DFT results

isokite (CaFMgO4P), V_F^{0}, 32-atom simulation cell | rVV10 | M_tot per cell: 1 μ_B | largest on-site spin moment: 0.061 μ_B
AsFO [P21/c], Mg_As, 1 out of 8 | rVV10 | M_tot per cell: 1 μ_B | largest on-site spin moment: 0.200 μ_B